We ran PBE on cubic cesium germanium bromide (Pm-3m) and found that its hole mass (harmonic mean over directions) is 0.077 m_e. We ran PW91 on monoclinic Li₂NiZrO₄ (C2/m) (uniaxial strain ε = -1.6% along [010]) and found that its hole mass (harmonic mean over directions) is 1.412 m_e, its largest spin moment on one atom is 1.527 μB, its energy relative to the unstrained cell is 2.153 meV/atom and its uniaxial stress, positive in tension is -4.333 GPa. When C (Fd-3m) (-1.5% biaxial strain in the (001) plane) is calculated with PBE, the hole mass (harmonic mean over directions) is 0.338 m_e, the energy relative to the unstrained cell is 9.679 meV/atom and the mean in-plane stress, positive in tension is -18.19 GPa. Experimentally, C (diamond, Fd-3m) has a hole mass of 1.1 m_e (single crystal, effective mass from Hall data, natural p-type, Hall measurements). We ran PBEsol on monoclinic GeC₃O₈ (C2) and found that its hole mass (harmonic mean over directions) is 2.056 m_e. We ran LDA on 27R-silicon carbide and found that its hole mass (harmonic mean over directions) is 0.646 m_e. In experiments on SiC (6H, P63mc), the hole mass is 1 m_e (p-type, Hall measurements). When InGaO3 (R32) (-1.5% biaxial strain in the (11-20) plane, other dimensions held) is calculated with PBE (remark: doubtful), the hole mass (harmonic mean over directions) is 2.048 m_e. We ran PBE on rhombohedral GaAlPSb (R3m) (remark: doubtful: the gap is so narrow that the bands may be inverted) and found that its hole mass (harmonic mean over directions) is 0.133 m_e. When tetragonal zirconium germanate (I-4m2) is calculated with PBE, the hole mass (harmonic mean over directions) is 5.802 m_e, the shear modulus (Hill average) is 50.64 GPa, the Young's modulus (Hill average) is 137.4 GPa, the elastic constant C11 is 272.4 GPa and the elastic constant C12 is 87.59 GPa. We ran mBJ on moganite (SiO2) (C2/c) (+2% uniaxial strain along [001]) (remark: doubtful) and found that its hole mass (harmonic mean over directions) is 4.029 m_e. When GeSi3O8 (C2/m) (+1.5% biaxial strain in the (100) plane, other dimensions held) is calculated with LDA, the hole mass (harmonic mean over directions) is 1.281 m_e. When cubic KNaZn₂F₆ (Fm-3m) is calculated with PBE (remark: doubtful), the hole mass (harmonic mean over directions) is 1.138 m_e. We ran r2SCAN on hexagonal LaYBr₃Cl₃ (P-6) (remark: doubtful) and found that its hole mass (harmonic mean over directions) is 1.050 m_e. We ran PBE on GeSi2N4 (R3m) (+1.2% uniaxial strain along [1-100]) and found that its hole mass (harmonic mean over directions) is 0.851 m_e, its energy relative to the unstrained cell is 1.907 meV/atom and its uniaxial stress, positive in tension is 6.101 GPa. When In2Ga2P3As (R3m) is calculated with r2SCAN, the hole mass (harmonic mean over directions) is 0.182 m_e. When trigonal Hf₂SnO₆ (P-3m1) is calculated with r2SCAN, the hole mass (harmonic mean over directions) is 0.965 m_e. When rock-salt rubidium hydride (-2% (001) biaxial strain) is calculated with PBEsol, the hole mass (harmonic mean over directions) is 0.775 m_e, the energy relative to the unstrained cell is 3.188 meV/atom and the mean in-plane stress, positive in tension is -0.736 GPa. When Ca3Mn2O7 (Cmc21) (-1.5% uniaxial strain along [001]) is calculated with r2SCAN (remark: doubtful), the hole mass (harmonic mean over directions) is 2.570 m_e. We ran PBE on triclinic ZrHfTi₂O₈ (P-1) (-1% (001) biaxial strain) and found that its hole mass (harmonic mean over directions) is 2.559 m_e, its energy relative to the unstrained cell is 2.697 meV/atom and its mean in-plane stress, positive in tension is -3.428 GPa. When monoclinic chromium(II) fluoride (P2₁/c) (uniaxial strain ε = +1.5% along [100]) is calculated with LAK, the hole mass (harmonic mean over directions) is 5.362 m_e and the largest spin moment on one atom is 3.746 μB. Experimentally, unstrained CrF2 (P21/c) has an ordered moment of 3.96 μB (for Cr, 4.2 K). When monoclinic Ga₃InO₆ (Cm) is calculated with PBE (remark: doubtful), the hole mass (harmonic mean over directions) is 0.637 m_e. When monoclinic Cd₃Zn₃S₅Se (Cm) ((001) in-plane biaxial strain of +1%, no out-of-plane cell relaxation) is calculated with optB88-vdW, the hole mass (harmonic mean over directions) is 0.353 m_e. We ran GFN1-xTB (tight binding) on monoclinic SnSi₁₁ (Cm) (uniaxial strain ε = -1.5% along [001]) and found that its hole mass (harmonic mean over directions) is 0.257 m_e, its energy relative to the unstrained cell is 1.913 meV/atom and its uniaxial stress, positive in tension is -1.808 GPa. We ran PBEsol+D3 on cubic Mg₄TeO₇ (F-43m) (remark: doubtful) and found that its hole mass (harmonic mean over directions) is 2.120 m_e. When ScBi2AlO6 (R3) is calculated with PBE (remark: doubtful), the hole mass (harmonic mean over directions) is 1.991 m_e.